Simulation summary

formula & case & theory & remark & ΔRA relative to the clean boundary [fΩ m²] & area-normalized resistance [fΩ m²] & electron reflection coefficient R (mean) [%] & Landauer conductance per unit area [×10¹⁵ S/m²] \\
\hline
RuAl (CsCl structure) Σ3 (111)[1$\bar{1}$0] STGB containing S substituted for Al & 1.62 solute atoms per nm² & r²SCAN + Landauer transport & this method missed its lab check on pure metals' clean boundaries; may not be converged & -0.1 & 1.41 & 66.2 & 0.4698 \\